First-principles data

With HSE06+D3(BJ), we obtain for S3 Zr1 (#11) (uniaxial [100] strain of +1.5%) an atomic volume of 19.9 Å3/atom. Calculations on H4 Pt1 Sr2 (#139) with N12-SX yield an atomic volume of 14.8 Å3/atom. Calculations on Ag3 Bi1 Se4 (#121) with DFT (r2SCAN) yield an atomic volume of 28.3 Å3/atom. Calculations on Ga3 Ge2 Ru1 Sc3 (#189) with LAK yield an atomic volume of 17.9 Å3/atom.